DFT results

monoclinic ordered Cd0.4Hg0.6Se0.4Te0.2S0.4 (Pm), pressure: 4.5 GPa by r2SCAN → longest Te bond length in the first coordination shell 2.923 Å, volume change -9.156 %